First-principles data

SnSe in P21/m was studied in r²SCAN+rVV10, where its energy offset between the first and second valence bands equals 0.98 eV.